Calculated properties

Pt5AgSi (P4/mmm) was studied in r2SCAN meta-GGA, where its average self-force constant of Pt equals 151 N/m, its average self-force constant of Ag equals 145 N/m and its average self-force constant of Si equals 181 N/m.
InAlO3 (P63/mmc) was studied in r2SCAN meta-GGA, where its average self-force constant of In equals 293 N/m, its average self-force constant of Al equals 313 N/m and its average self-force constant of O equals 234 N/m.
NiBi2 (C2/m) was studied in r²SCAN+rVV10, where its average self-force constant of Ni equals 88 N/m and its average self-force constant of Bi equals 74 N/m.
Within r2SCAN meta-GGA, monoclinic sodium metastannate (Na2SnO3) (C2/c) is found to have an average self-force constant of Na of 72 N/m, an average self-force constant of Sn of 409 N/m and an average self-force constant of O of 182 N/m.
Within r2SCAN meta-GGA, monoclinic Y7ScO12 (C2/c) is found to have an average self-force constant of Y of 256 N/m, an average self-force constant of Sc of 202 N/m and an average self-force constant of O of 166 N/m.
monoclinic Co2Al9 (P21/c) was studied in r2SCAN meta-GGA, where its average self-force constant of Co equals 205 N/m and its average self-force constant of Al equals 120 N/m.
Within r2SCAN meta-GGA, orthorhombic iridium(IV) sulfide (IrS2) (Pnma) is found to have an average self-force constant of Ir of 345 N/m and an average self-force constant of S of 220 N/m.
monoclinic Ti2WO6 (C2/m) was studied in r²SCAN+U, where its average self-force constant of Ti equals 311 N/m, its average self-force constant of W equals 387 N/m and its average self-force constant of O equals 203 N/m.
Within r2SCAN meta-GGA, rhombohedral Ba2PrSbO6 (R-3) is found to have an average self-force constant of Ba of 85 N/m, an average self-force constant of Pr of 252 N/m, an average self-force constant of Sb of 568 N/m and an average self-force constant of O of 167 N/m.
Within r2SCAN meta-GGA, corundum-type thulium sesquisulfide is found to have an average self-force constant of Tm of 138 N/m and an average self-force constant of S of 113 N/m.
Within r²SCAN+U, ZnCrP2O7 (P-1) is found to have an average self-force constant of Zn of 125 N/m, an average self-force constant of Cr of 211 N/m, an average self-force constant of P of 1010 N/m and an average self-force constant of O of 366 N/m.
Within r²SCAN+rVV10, monoclinic CuMnP2S6 (C2) is found to have an average self-force constant of Cu of 46 N/m, an average self-force constant of Mn of 88 N/m, an average self-force constant of P of 367 N/m and an average self-force constant of S of 149 N/m.